Calculated properties

Within HSE06, monoclinic Br2 I1 In1 (C2/m) is found to have a calculated band gap of 2.97 eV.

Within r2SCAN, hexagonal Ca5 Cl1 O12 P3 (P6$_{3}$/m) is found to have a formation energy of -3.15 eV/atom. Experimentally, Ca10(PO4)6Cl2 (chloroapatite) has a formation enthalpy of -13272 kJ/mol (298 K, synthetic).

tetragonal Mg1 O3 Ti1 (I4/mcm) was studied in r2SCAN shifted to the HSE06 gap, where its onset of direct absorption at 1 per μm equals 4.02 eV, its calculated onset above band gap equals 0.27 eV, its onset of direct absorption at 10 per μm equals 4.07 eV, its direct absorption at 589 nm equals 0.00 per μm and its efficiency of an ideal solar cell 0.5 μm thick by direct absorption equals 0.0 %.

Within r2SCAN, B2 EuCd is found to have a states at the Fermi level per eV per atom of its element (Eu 5d) of 0.63, a states at the Fermi level per eV per atom of its element (Eu 4f) of 0.46 and a states at the Fermi level per eV per atom of its element (Cd 4d) of 0.007.